DFT results

## La3Al4Sn2 (C2/m, No. 12)
GGA-PBEsol results
electronic DOS in a window of about ±0.4 eV centered on the Fermi energy: 0.409 states/eV per atom